Compound	Space group	Case	Method	Remark	Result
Ca2VO3	Immm	Cl_O (site 1 of 2), sublattice concentration 1/24	SOGGA	-	net spin moment of the cell 0.998 μB; largest spin moment on one atom 2.775 μB
hcp Fe	P63/mmc	Ti substituting for Fe, 1 in 36	GAM	doubtful: the cells may be in different spin or electronic states, so their differences needn't come from the stated change	net spin moment of the cell 88.06 μB
Cs6Fe2O5	Cm	K substituting for Cs (18-fold site), 1 in 12	r2SCAN meta-GGA	-	net spin moment of the cell 0.000 μB; largest spin moment on one atom 3.270 μB
As2S5	Fdd2	Cl_S (next to 2 As), sublattice concentration 1/30	DFT-LDA	-	net spin moment of the cell 1 μB; largest spin moment on one atom 0.707 μB
Ag2MnGeS4	I-4	neutral Vac_Mn, 32-atom simulation cell	OFR2	-	net spin moment of the cell 3.001 μB; largest spin moment on one atom 4.269 μB
HfZr2Pt4Sb4	Fmm2	Co_Pt, sublattice concentration 1/12	DFT (PBEsol)	doubtful	net spin moment of the cell 0.228 μB; largest spin moment on one atom 0.092 μB
CrAuF6	R-3	neutral Vac_Cr, 32-atom simulation cell	r2SCAN meta-GGA	doubtful	net spin moment of the cell 4 μB
K2MoO2S2	C2/c	Sb_S, sublattice concentration 1/8	r2SCAN meta-GGA	doubtful: the moment doesn't fit the electron count, so bands are partly filled on this k-mesh	net spin moment of the cell 0.509 μB; largest spin moment on one atom 0.144 μB
cubic BaF2	Fm-3m	Lu substituting for Ba, 1 in 8	HLE17	-	net spin moment of the cell 1 μB; largest spin moment on one atom 0.019 μB
ordered GaSe0.75S0.25	Pmn2_1	neutral Vac_Ga (site 4 of 4), 32-atom simulation cell	PBEsol+D3(BJ)	doubtful	net spin moment of the cell 0.000 μB; largest spin moment on one atom 0.000 μB
RbCrI3	P-1	neutral Vac_Rb, 30-atom simulation cell	LDA+U	-	net spin moment of the cell 23 μB; largest spin moment on one atom 3.837 μB
FeCl4	Cmmm	neutral Cl vacancy (1-fold site), 40-atom cell	rVV10	-	net spin moment of the cell 3 μB; largest spin moment on one atom 3.656 μB
H6Cu3NiO6Cl2	R-3m	neutral O interstitial, 36-atom cell	r2SCAN meta-GGA	-	net spin moment of the cell 10 μB; largest spin moment on one atom 1.704 μB
minium (Pb3O4)	-	Cr_Pb (6-fold site), sublattice concentration 1/12	r2SCAN meta-GGA	-	net spin moment of the cell 2 μB; largest spin moment on one atom 1.839 μB
Bi2Ge3O9	P63/m	W substituting for Bi, 1 in 4	DFT-LDA	-	net spin moment of the cell 3 μB; largest spin moment on one atom 1.922 μB
VNbO4	Pmma	W substituting for Nb, 1 in 4	r2SCAN meta-GGA	-	net spin moment of the cell 7 μB; largest spin moment on one atom 1.419 μB
Fr2AgInCl6	Fm-3m	neutral Vac_In, 40-atom simulation cell	r2SCAN+D4	doubtful: the moment doesn't fit the electron count, so bands are partly filled on this k-mesh	net spin moment of the cell 2 μB; largest spin moment on one atom 0.255 μB
V2O3F3	P1	W_V (site 1 of 4), sublattice concentration 1/12	r2SCAN meta-GGA	-	net spin moment of the cell 7 μB; largest spin moment on one atom 0.782 μB
half-Heusler TiPtGe	-	Mo_Ti, sublattice concentration 1/8	PBEsol+SOC	doubtful: the moment doesn't fit the electron count, so bands are partly filled on this k-mesh	net spin moment of the cell 1.768 μB; largest spin moment on one atom 1.081 μB; largest orbital moment on one atom, in size 0.004 μB
MgSc2SnN4	Pmm2	Cd_Sc (site 1 of 2), sublattice concentration 1/8	r2SCAN+rVV10	doubtful: the moment doesn't fit the electron count, so bands are partly filled on this k-mesh	net spin moment of the cell 0.702 μB; largest spin moment on one atom 0.162 μB
Sc3IrO7	C222_1	neutral Sc_i, 44-atom simulation cell	r2SCAN meta-GGA	not the ground state	net spin moment of the cell 5 μB; largest spin moment on one atom 0.785 μB
MnCo2Ge	P4/mmm	Si_Ge, x_Si = 25%	HSEsol	doubtful: the cells may differ in a second way, such as a distortion that only some of them made, so their differences needn't come from the stated change	net spin moment of the cell 22.76 μB; largest spin moment on one atom 3.592 μB
ordered Cs0.5Rb0.5NaS	P4mm	Pb_Na, sublattice concentration 1/8	r2SCAN+rVV10	-	net spin moment of the cell 1 μB; largest spin moment on one atom 0.249 μB
MgO2	Pa-3	Br substituting for Mg, 1 in 8	DFT (PBEsol)	-	net spin moment of the cell 3 μB; largest spin moment on one atom 0.997 μB